First-principles data

crystal, system, functional, remark, Hf 4f7/2 core-level shift with respect to the substrate line [eV]
"hydroxylated monoclinic HfO2(-111), with 2.3 terminal OH and 2.3 bridging OH per nm²", "surface Hf atom (bonded to 6 O, and to N of the adsorbate; 1.8 Å below the adsorbate-free surface's top heavy atom; one of 2 alike) beside the adsorbed product of the step O-H* + Mo(NtBu)2(NMe2)2 → O-Mo(NtBu)2(NMe2)* + HNMe2, coverage 0.76 per nm²", HSE06 ΔSCF on r2SCAN+rVV10 geometries, "its lab check passed, but had no case like this; the product may have lower forms; less sure for a transition metal in a compound", 0.05